Computed values

InGaZnO4 quenched into the amorphous state at 270 K ps⁻¹, H atom (neighbours Zn at 1.72 Å (which has 3 O), In at 1.95 Å (4 O); nearest O at 2.62 and 2.63 Å) at an O vacancy holding one H (charge +1; as H on metal; the missing O was bonded to 2 In and 1 Zn; nearest metals Zn at 1.9 Å, In at 2.1 Å, In at 2.3 Å, Ga at 3.2 Å and Ga at 3.3 Å); LAK on r²SCAN geometries (remark: such values missed their lab check, which had only other elements; a learned potential made the glass); quadrupole coupling C_Q of ²H 0.058 MHz; field-gradient asymmetry η 0.14